Computed values

| formula | space group | system | method | result |
|---|---|---|---|---|
| monoclinic Y3Pt4Ge6 (1 0 2) | P21/m, No. 11 | - | r²SCAN | E_surf 1.20 J m-2 |
| tetragonal In2MoO6 (1 0 1) | P42/mnm, No. 136 | - | r2SCAN+rVV10 | E_surf 1.09 J m-2 |
| orthorhombic Ba3Cu3Si2 | Cmcm, No. 63 | - | rev-vdW-DF2 | D_calc 5.19 g cm⁻³; E_compound − E_competing phases 61 meV per atom; total density of states (TDOS) at E_F 0.67 per eV per atom |
| K2WO4 | C2/m | (11-1) surface | r²SCAN | E_surf 0.28 J m-2 |
| hexagonal Pd2Ge | - | - | r2SCAN, Reuss's bound at 300 K | Reuss bulk modulus K_R at room temperature (r2SCAN) 154.3 GPa |
| orthorhombic CaTiO3 (1 0 0) | Pnma, No. 62 | - | r²SCAN | E_surf 1.15 J m-2 |
| hexagonal RaIn2P2 | P63/mmc, No. 194 | - | r2SCAN+rVV10 | D_calc 6.00 g cm⁻³; E_compound − E_competing phases 33 meV per atom; cohesive energy E_c 3.50 eV per atom |
| orthorhombic InAl2N3 | Cmc21, No. 36 | - | PBEsol, for one domain at 0 K | magnitude of d_33 along [001] 6.6 pC/N |